Calculated properties

| compound | system | method | remark | result |
|---|---|---|---|---|
| Ge(111) surface with each topmost Ge atom bonded to one H atom | etch step (*Ge)GeF3 + H2O(g) → *GeH + GeF3(OH)(g) (H2O breaking the last Ge-Ge back bond), 1.25 nm² cell | r2SCAN+rVV10 | its k-points omit Γ, so the gap may be too wide | highest occupied orbital energy of the initial slab on the absolute vacuum scale -5.56 eV; vacuum-referenced lowest unoccupied eigenvalue of the slab prior to the step -4.08 eV; E_HOMO − E_vac of the slab (after the step, any gaseous product desorbed) -4.69 eV |
| α-cristobalite SiO2(101) with a single-silanol surface concentration of 4.9 × 10¹⁴ cm⁻² | reaction O-W(NtBu)2(NMe2)* → O-WH(NtBu)2* + MeN=CH2 (β-hydride elimination; following O-H* + W(NtBu)2(NMe2)2 → O-W(NtBu)2(NMe2)* + HNMe2; the grafted W is bonded to one O of the surface), 1.63 nm² cell | r2SCAN+rVV10 | - | top of the slab's occupied states referenced to vacuum before the step -5.59 eV; lowest unoccupied eigenvalue of the slab prior to the step (E_vac = 0) -1.38 eV; change in the slab's outward dipole per supercell on going from the initial surface to the saddle point 0.33 e Å |